Simulation summary

Calculations on Mn2GaLiO6 (R3, rhombohedral) (alternating spin-up and spin-down (0001) planes) with PBEsol+SOC (remark: doubtful: it includes the strain energy of another functional's geometry) yield a total energy relative to the ferromagnetically initialized calculation of -15.45 meV per Mn atom.
With N12, we obtain for Pd8Pt2Mn (C2/m, monoclinic) (NM calculation) (remark: doubtful: it includes the strain energy of another functional's geometry) a total energy relative to the ferromagnetically initialized calculation of 1287 meV per Mn atom.
With r²SCAN, we obtain for GaAu3Mn (P21/m, monoclinic) (NM calculation) (remark: doubtful: it includes the strain energy of another functional's geometry) a total energy relative to the ferromagnetically initialized calculation of 2816 meV per Mn atom.
Calculations on Mn3Si4 (I4/mmm) (no spin) with WC (remark: doubtful: it includes the strain energy of another functional's geometry) yield a total energy relative to the ferromagnetically initialized calculation of 0.24 meV per Mn atom.